When cleavage of free AlCl2(NiPr2)⁺ into AlCl2 and NiPr2 with the charge remaining on AlCl2 is calculated with ωB97M-V//ωB97X-D3(BJ) (remark: not checked against measurements), the energy of dissociation at 0 K is 3.92 eV. We ran RPBE on the Σ61 (954)[-111] symmetric tilt grain boundary in fcc Cu (remark: the same calculation in r2SCAN missed its lab check; a lower structure may exist) and found that its grain-boundary energy, γGB is 0.716 J/m².